Calculated properties

hexagonal elpasolite Cs<sub>2</sub>NaCrF<sub>6</sub> by r²SCAN+U -> net magnetic moment 0.3 μB per atom
RbMgAuSe<sub>2</sub> (space group Cmme) by r²SCAN+rVV10 -> nearest neighbours (Au–Se) 2.44 Å, nearest neighbours (Mg–Se) 2.61 Å, nearest neighbours (Rb–Se) 3.50 Å